First-principles data

| Crystal | Symmetry | System | Method | Remark | Result |
|---|---|---|---|---|---|
| aluminium nitride | - | hydrogen interstitial defect, lowest-energy structure on the migration pathway | DFT (PBEsol) | not checked against measurements | lowest principal value of the elastic dipole (positive if it expands the crystal) (charge -1, Fermi level at the valence band top) 1.7 eV; middle principal value of the elastic dipole (positive if it expands the crystal) (charge -1, Fermi level at the valence band top) 6.5 eV; highest principal value of the elastic dipole (positive if it expands the crystal) (charge -1, Fermi level at the valence band top) 6.5 eV |
| 4H-carborundum | - | vacancy–oxygen defect pair (V<sub>C</sub>–O<sub>C</sub>), lowest-energy configuration for each charge state | HSE06 hybrid DFT | not checked against measurements | lowest principal value of the elastic dipole (positive if it expands the crystal) (charge +2, Fermi level at the valence band top) -16.1 eV; middle principal value of the elastic dipole (positive if it expands the crystal) (charge +2, Fermi level at the valence band top) -7.2 eV; highest principal value of the elastic dipole (positive if it expands the crystal) (charge +2, Fermi level at the valence band top) 15.4 eV |
| NiSi2 | Fm-3m | B on Si's site next to a vacancy of Si, in the lowest form on its migration path | RPBE | not checked against measurements | lowest principal value of the elastic dipole (positive if it expands the crystal) -17.7 eV; middle principal value of the elastic dipole (positive if it expands the crystal) -17.5 eV; highest principal value of the elastic dipole (positive if it expands the crystal) -16.9 eV |
| low quartz (silicon(IV) oxide) | - | gold interstitial defect, lowest-energy configuration for each charge state | r2SCAN meta-GGA | not checked against measurements | lowest principal value of the elastic dipole (positive if it expands the crystal) (charge +1, Fermi level at the valence band top) 3.5 eV; middle principal value of the elastic dipole (positive if it expands the crystal) (charge +1, Fermi level at the valence band top) 4.0 eV; highest principal value of the elastic dipole (positive if it expands the crystal) (charge +1, Fermi level at the valence band top) 7.5 eV |